A-type lanthanum oxide, titanium incorporated on the lanthanum sublattice (Ti<sub>La</sub>), charge +2, spin 1/2, about Cs symmetry, nucleus: La with 7 O at 2.35 to 2.83 Å, 4.98 Å from the atom with the most spin, mean of 2 alike by HSE06 (remark: the isotropic part lacks core polarization) -> isotropic hyperfine constant a<sub>iso</sub> of ¹³⁹La 1.88 MHz, b(¹³⁹La) (A∥ = a<sub>iso</sub> + 2b) 0.61 MHz